| compound | space group | method | remark | result |
|---|---|---|---|---|
| Li<sub>2</sub>ScAlO<sub>4</sub> | I-42m | DFT-PBEsol | - | stiffness matrix element C33 77.48 GPa; stiffness matrix element C44 67.19 GPa; Poisson's ratio (Hill) 0.305; longitudinal sound speed in the polycrystalline material 7.113 km s⁻¹; polycrystalline shear wave velocity 3.765 km s⁻¹; Debye temperature from elastic constants 565.0 K |
| HfZr<sub>3</sub>Pt<sub>2</sub> | P4mm | DFT-PBEsol | - | stiffness matrix element C33 179.0 GPa; stiffness matrix element C44 78.46 GPa; Poisson's ratio (Hill) 0.323; longitudinal sound speed in the polycrystalline material 4.413 km s⁻¹; polycrystalline shear wave velocity 2.256 km s⁻¹; Debye temperature from elastic constants 280.8 K |
| TiTa2Nb3N6 | P3m1 | DFT-PBEsol | - | stiffness matrix element C33 816.5 GPa; stiffness matrix element C44 204.3 GPa; Poisson's ratio (Hill) 0.231; longitudinal sound speed in the polycrystalline material 7.820 km s⁻¹; polycrystalline shear wave velocity 4.624 km s⁻¹; Debye temperature from elastic constants 697.1 K |
| LaCu<sub>2</sub>Al<sub>3</sub> | P6/mmm | AM05 | - | stiffness matrix element C33 203.7 GPa; stiffness matrix element C44 81.34 GPa; Poisson's ratio (Hill) 0.229; longitudinal sound speed in the polycrystalline material 5.788 km s⁻¹; polycrystalline shear wave velocity 3.430 km s⁻¹; Debye temperature from elastic constants 437.1 K |
| Mo<sub>2</sub>Co<sub>3</sub>Cu | P-6m2 | DFT-PBEsol | doubtful | stiffness matrix element C33 403.6 GPa; stiffness matrix element C44 89.06 GPa; max. atomic spin moment m<sub>s</sub> 0.592 Bohr magnetons; Poisson's ratio (Hill) 0.349; longitudinal sound speed in the polycrystalline material 5.820 km s⁻¹; polycrystalline shear wave velocity 2.800 km s⁻¹ |
| YRh4CuGa2 | P4/mmm | DFT-PBEsol | - | stiffness matrix element C33 258.9 GPa; stiffness matrix element C44 74.51 GPa; Poisson's ratio (Hill) 0.332; longitudinal sound speed in the polycrystalline material 5.222 km s⁻¹; polycrystalline shear wave velocity 2.620 km s⁻¹; Debye temperature from elastic constants 359.1 K |
| Zr3Co2In3 | P-62m | DFT-PBEsol | - | stiffness matrix element C33 177.5 GPa; stiffness matrix element C44 74.08 GPa; Poisson's ratio (Hill) 0.288; longitudinal sound speed in the polycrystalline material 5.053 km s⁻¹; polycrystalline shear wave velocity 2.759 km s⁻¹; Debye temperature from elastic constants 347.4 K |
| CsNCO | R3m | DFT-PBEsol | - | stiffness matrix element C33 26.84 GPa; stiffness matrix element C44 2.56 GPa; Poisson's ratio (Hill) 0.394; longitudinal sound speed in the polycrystalline material 2.581 km s⁻¹; polycrystalline shear wave velocity 1.080 km s⁻¹; Debye temperature from elastic constants 122.1 K |